First-principles data

rock salt MgO, rhodium substitutional on magnesium (RhMg), charge +2, spin 1/2, about D4h symmetry
functional: DD-PBE0 on HSE06 geometries
net spin on all the Mg atoms: 0.00 electrons
net spin on all the O atoms: 0.23 electrons
net spin on all the Rh atoms: 0.76 electrons